Calculated properties

Formula; Symmetry; System; Functional; Result; measured
sodium titanium bismuth oxide NaTi4BiO8; R3m; -; PBE; formation energy from the elements -2.41 eV per atom; -
6H-SiC; P63mc; input structure: variant 1 in space group P63mc; r²SCAN; formation energy from the elements -0.35 eV per atom; formation enthalpy = -65.2 kJ/mol (6H, 298 K)
SnSiGe; Cm; -0.8% isotropic strain within the (100) plane; PBE; "a-axis length 13.91 angstrom; cell length b 4.172 angstrom; unit cell dimension c 5.924 angstrom; crystal density 4.672 g cm⁻³; mean nearest-neighbor separation 2.489 angstrom; minimum first-shell coordination distance d_min of Ge 2.422 angstrom"; -
ZrSSe; C2; -; LDA; formation energy from the elements -1.57 eV per atom; -